First-principles data

* H3O⁺-assisted hydrolysis of the Ge–N bond of Ge(OH)3-NHGe(OH)3 (a model cluster for the oxidized germanium nitride surface) in water, associative attack at 1 molar etchant, with 3 more water molecules included explicitly: ωB97M-V/SMD//B3LYP-D4 (remark: this method missed its lab check; the change with temperature is unreliable; a lower path may exist) free energy of activation ΔG_act (80 °C, max. rise from reactants or any prior minimum) 52.3 kJ/mol, log10 of the Eyring rate constant per bond (s⁻¹) at 80 °C and 1 M etchant 5.1, free energy of activation ΔG_act (160 °C, max. rise from reactants or any prior minimum) 71.6 kJ/mol, log10 of the Eyring rate constant per bond (s⁻¹) at 160 °C and 1 M etchant 4.3
* EtOH adsorbed on hydroxylated anatase TiO2(001), with 4.7 terminal OH per nm², coverage 0.78 per nm², intact: RPA+rSE@PBEsol//r2SCAN+rVV10 (remark: not checked against measurements; the real surface's reconstruction is left out) ΔE_ads (negative means binding) -0.89 eV
* amorphous 4:1:1 indium-gallium-zinc oxide, O atom (bonded to 3 In; to 4 In without the defect; 3.30 Å from the defect) at an O vacancy holding two H (charge +2; as one H on metal and a hydroxyl; the missing O was bonded to 3 In and 1 Ga; nearest metals In at 2.2 Å, In at 2.2 Å, In at 2.3 Å, Ga at 2.4 Å and In at 3.1 Å): r2SCAN meta-GGA (remark: not checked against measurements; a learned potential made the glass; without the cell's charged background, about 0.2 eV higher per unit of positive charge; with the core hole its sign may differ) O 1s XPS binding energy shift (initial-state approximation) referenced to the mean of all O sites in the defect-free film -0.01 eV, initial-state oxygen 1s core-electron binding energy minus that of the same atom without the defect -0.09 eV
* an isolated pair of neutral Ga and Bi atoms, lowest electronic state found, relative to the separate atoms: scalar-relativistic CCSD(T) (remark: not checked against measurements; lacks spin-orbit coupling, which matters here) interaction energy ΔE_int at 1.1 Å 134.3 eV, interaction energy ΔE_int at 1.2 Å 84.73 eV, interaction energy ΔE_int at 1.3 Å 54.06 eV, interaction energy ΔE_int at 1.4 Å 34.67 eV, interaction energy ΔE_int at 1.5 Å 22.17 eV, interaction energy ΔE_int at 1.6 Å 14.00 eV